Computed values

one-shot HSE06 on r2SCAN+rVV10 orbitals and geometries gives an unsupported (101) nanosheet comprising 8 cationic layers of orthorhombic Pca21-ZrO2 (clean slab at -1.5% equibiaxial strain, polar axis along [001], surfaces named for the initial (as-cut) polarization direction) (remark: not checked against measurements; the film left that phase as it relaxed, and what it became depends on the search; the k-mesh can miss a band edge) an ionisation energy (polarization's positive face) of 6.90 eV, an ionisation energy (polarization's negative face) of 6.89 eV, an electron affinity (polarization's positive face) of 1.87 eV, an electron affinity (polarization's negative face) of 1.86 eV and a calculated band gap (counting any surface states) of 5.04 eV.

r2SCAN+rVV10 gives a freestanding HfO2 membrane with (201) faces and 3 cation layers, derived from the antipolar orthorhombic Pbca polymorph (Miller indices referred to a 10.0 × 5.2 × 5.0 Å cell, clean surface) (remark: not checked against measurements; the film left that phase as it relaxed, and what it became depends on the search; the k-mesh can miss a band edge) an ionisation energy (mean of both faces) of 6.92 eV, an electron affinity (mean of both faces) of 2.37 eV and a calculated band gap (counting any surface states) of 4.55 eV.